Simulation summary

compound & space group & case & theory & vacuum work function [eV] \\
\hline
dititanium carbide (Ti$_2$C) & Fd-3m, cubic & (100) face & DFT-r2SCAN & 3.80 \\
Y$_3$FeNi & C2/m, monoclinic & (10-1) face, spin polarisation off & DFT (LDA) & 2.86 \\
CrV$_2$O$_7$ & I-4m2, tetragonal & (001) face & DFT-r2SCAN & 7.35 \\
(331)-oriented cubic Mn2NbW surface & Fm-3m, No. 225 & spin-unpolarized & DFT-r2SCAN & 4.04 \\